DFT results

We ran DFT (PBEsol) on wurtzite AlN with Zn on 33.3% of the cation sites and Ta on 16.7% of the cation sites (stress-free, one quasi-random Al24Zn16Ta8N48 cell, single domain) (remark: not checked against measurements; linear only in small strains) and found that its C11 is 279 GPa, its C12 is 131 GPa, its C13 is 116 GPa, its C33 is 214 GPa and its C44 is 75 GPa.
When polar orthorhombic (Pca21) ZrO2 with Fe on 12.5% of the cation sites and compensating vacancies on 3.12% of the O sites (stress-free, one quasi-random Zr28Fe4O62 cell, single domain, axis 1 the long one and 3 along the polarization as counted from fluorite) is calculated with r2SCAN+rVV10 (remark: not checked against measurements), the C11 is 297 GPa, the C22 is 346 GPa, the C33 is 348 GPa, the C23 is 117 GPa, the C13 is 85 GPa and the C12 is 116 GPa.
We ran DFT (r2SCAN) on polar Pca2₁ HfO₂ containing Sr on 3.12% of cation sites together with compensating O-site vacancies on 1.56% of O sites ((001) film at +1% biaxial strain, one quasi-random Hf31SrO63 cell, single domain, axis 1 the long one and 3 along the polarization as counted from fluorite) (remark: not checked against measurements) and found that its C11 is 303 GPa, its C22 is 377 GPa, its C33 is 371 GPa, its C23 is 115 GPa, its C13 is 85 GPa and its C12 is 104 GPa.
We ran DFT-LDA on wurtzite AlN with Lu on 33.3% of the cation sites ((0001) film at +2% biaxial strain, one quasi-random Al32Lu16N48 cell, single domain) (remark: not checked against measurements) and found that its C11 is 268 GPa, its C12 is 133 GPa, its C13 is 129 GPa, its C33 is 184 GPa and its C44 is 101 GPa.
We ran DFT (PBEsol) on germanium-doped wurtzite Al₀.₆₇Sc₀.₃₃N (18.8% of the cation sites) with 6.25% compensating cation vacancies (stress-free, one quasi-random Al20Sc16Ge9N48 cell, single domain) (remark: not checked against measurements) and found that its C11 is 253 GPa, its C12 is 127 GPa, its C13 is 108 GPa, its C33 is 175 GPa and its C44 is 87 GPa.
We ran hybrid DFT (HSE06) on w-GaN:Gd with Gd at 33.3% of cation sites (stress-free, one quasi-random Ga32Gd16N48 cell, single domain) (remark: not checked against measurements) and found that its C11 is 230 GPa, its C12 is 119 GPa, its C13 is 113 GPa, its C33 is 223 GPa and its C44 is 61 GPa.
When polar orthorhombic (Pca21) ZrO2 with Mn on 9.38% of the cation sites and compensating vacancies on 4.69% of the O sites (stress-free, one quasi-random Zr29Mn3O61 cell, single domain, axis 1 the long one and 3 along the polarization as counted from fluorite) is calculated with DFT-LDA (remark: not checked against measurements; a more distorted form of the stress-free polar phase is lower), the C11 is 307 GPa, the C22 is 366 GPa, the C33 is 349 GPa, the C23 is 128 GPa, the C13 is 104 GPa and the C12 is 137 GPa.
We ran r2SCAN+rVV10 on aluminum-doped wurtzite Zn₀.₆₇Mg₀.₃₃O (8.33% of the cation sites) with 4.17% compensating cation vacancies (stress-free, one quasi-random Zn26Mg16Al4O48 cell, single domain) (remark: not checked against measurements) and found that its C11 is 199 GPa, its C12 is 115 GPa, its C13 is 102 GPa, its C33 is 150 GPa and its C44 is 42 GPa.
We ran DFT (r2SCAN) on polar Pca2₁ Hf₀.₅Zr₀.₅O₂ containing Ga on 12.5% of cation sites together with compensating O-site vacancies on 3.12% of O sites ((001) film at 0% biaxial strain, one quasi-random Hf14Zr14Ga4O62 cell, single domain, axis 1 the long one and 3 along the polarization as counted from fluorite) (remark: not checked against measurements; the polar phase is strongly distorted) and found that its C11 is 299 GPa, its C22 is 363 GPa, its C33 is 368 GPa, its C23 is 126 GPa, its C13 is 89 GPa and its C12 is 116 GPa.
We ran DFT (r2SCAN) on Ca/Si co-substituted wurtzite GaN with cation-site fractions of 25% Ca and 25% Si (stress-free, one quasi-random Ga24Ca12Si12N48 cell, single domain) (remark: not checked against measurements) and found that its C11 is 241 GPa, its C12 is 117 GPa, its C13 is 102 GPa, its C33 is 255 GPa and its C44 is 76 GPa.
We ran DFT (r2SCAN) on w-AlN:In with In at 16.7% of cation sites ((0001) film at -1% biaxial strain, one quasi-random Al40In8N48 cell, single domain) (remark: not checked against measurements) and found that its C11 is 380 GPa, its C12 is 146 GPa, its C13 is 106 GPa, its C33 is 384 GPa and its C44 is 102 GPa.
When polar orthorhombic (space group No. 29) ZrO₂ co-substituted with La (12.5% of cation sites) and Ce (6.25% of cation sites) plus compensating O-site vacancies (3.12% of O sites) (stress-free, one quasi-random Zr26La4Ce2O62 cell, single domain, axis 1 the long one and 3 along the polarization as counted from fluorite) is calculated with DFT-LDA (remark: not checked against measurements; the polar phase is strongly distorted), the C11 is 340 GPa, the C22 is 377 GPa, the C33 is 377 GPa, the C23 is 146 GPa, the C13 is 130 GPa and the C12 is 137 GPa.
When ZrO₂:(Y,Nb) in the polar Pca2₁ phase, on 6.25% and 6.25% of cation sites respectively ((001) film at -2% biaxial strain, one quasi-random Zr28Y2Nb2O64 cell, single domain, axis 1 the long one and 3 along the polarization as counted from fluorite) is calculated with DFT-LDA (remark: not checked against measurements), the C11 is 450 GPa, the C22 is 393 GPa, the C33 is 400 GPa, the C23 is 152 GPa, the C13 is 152 GPa and the C12 is 209 GPa.
We ran DFT-LDA on wurtzite GaN with Y on 33.3% of the cation sites ((0001) film at +1% biaxial strain, one quasi-random Ga32Y16N48 cell, single domain) (remark: not checked against measurements) and found that its C11 is 234 GPa, its C12 is 128 GPa, its C13 is 117 GPa, its C33 is 206 GPa and its C44 is 67 GPa.
When Hf/C co-substituted wurtzite AlN (4.17% of cation sites Hf, 4.17% of anion sites C) (stress-free, one quasi-random Al46Hf2C2N46 cell, single domain) is calculated with hybrid DFT (HSE06) (remark: not checked against measurements), the C11 is 391 GPa, the C12 is 147 GPa, the C13 is 111 GPa, the C33 is 351 GPa and the C44 is 123 GPa.
When polar Pca2₁ ZrO₂ containing Bi on 12.5% of cation sites together with compensating O-site vacancies on 3.12% of O sites (stress-free, one quasi-random Zr28Bi4O62 cell, single domain, axis 1 the long one and 3 along the polarization as counted from fluorite) is calculated with r2SCAN+rVV10 (remark: not checked against measurements), the C11 is 281 GPa, the C22 is 312 GPa, the C33 is 314 GPa, the C23 is 108 GPa, the C13 is 89 GPa and the C12 is 114 GPa.
We ran r2SCAN+rVV10 on polar Pca2₁ ZrO₂ containing Sm on 18.8% of cation sites together with compensating O-site vacancies on 4.69% of O sites (stress-free, one quasi-random Zr26Sm6O61 cell, single domain, axis 1 the long one and 3 along the polarization as counted from fluorite) (remark: not checked against measurements; the polar phase is strongly distorted) and found that its C11 is 303 GPa, its C22 is 369 GPa, its C33 is 360 GPa, its C23 is 131 GPa, its C13 is 93 GPa and its C12 is 122 GPa.
When wurtzite ZnO with Na on 16.7% of the cation sites and Ga on 16.7% of the cation sites (stress-free, one quasi-random Zn32Na8Ga8O48 cell, single domain) is calculated with r2SCAN+rVV10 (remark: not checked against measurements), the C11 is 173 GPa, the C12 is 105 GPa, the C13 is 93 GPa, the C33 is 166 GPa and the C44 is 34 GPa.
When Zn/Zr co-substituted wurtzite AlN with cation-site fractions of 16.7% Zn and 16.7% Zr (stress-free, one quasi-random Al32Zn8Zr8N48 cell, single domain) is calculated with DFT-LDA (remark: not checked against measurements), the C11 is 311 GPa, the C12 is 149 GPa, the C13 is 131 GPa, the C33 is 254 GPa and the C44 is 89 GPa.
We ran DFT (r2SCAN) on w-GaN:Lu with Lu at 8.33% of cation sites ((0001) film at +2% biaxial strain, one quasi-random Ga44Lu4N48 cell, single domain) (remark: not checked against measurements) and found that its C11 is 297 GPa, its C12 is 106 GPa, its C13 is 96 GPa, its C33 is 303 GPa and its C44 is 94 GPa.
We ran r2SCAN+rVV10 on polar Pca2₁ Hf₀.₅Zr₀.₅O₂ containing Y on 12.5% of cation sites together with compensating O-site vacancies on 3.12% of O sites ((111) film at 0% biaxial strain, one quasi-random Hf14Zr14Y4O62 cell, single domain, axis 1 the long one and 3 along the polarization as counted from fluorite) (remark: not checked against measurements) and found that its C11 is 337 GPa, its C22 is 383 GPa, its C33 is 387 GPa, its C23 is 133 GPa, its C13 is 115 GPa and its C12 is 145 GPa.
When wurtzite GaN with Gd on 16.7% of the cation sites ((0001) film at +2% biaxial strain, one quasi-random Ga40Gd8N48 cell, single domain) is calculated with r2SCAN+rVV10 (remark: not checked against measurements), the C11 is 261 GPa, the C12 is 111 GPa, the C13 is 102 GPa, the C33 is 264 GPa and the C44 is 80 GPa.
We ran r2SCAN+rVV10 on w-GaN:Er with Er at 4.17% of cation sites (stress-free, one quasi-random Ga46Er2N48 cell, single domain) (remark: not checked against measurements) and found that its C11 is 344 GPa, its C12 is 135 GPa, its C13 is 105 GPa, its C33 is 370 GPa and its C44 is 91 GPa.
When wurtzite AlN with Y on 16.7% of the cation sites ((0001) film at -2% biaxial strain, one quasi-random Al40Y8N48 cell, single domain) is calculated with r2SCAN+rVV10 (remark: not checked against measurements), the C11 is 338 GPa, the C12 is 159 GPa, the C13 is 125 GPa, the C33 is 330 GPa and the C44 is 84 GPa.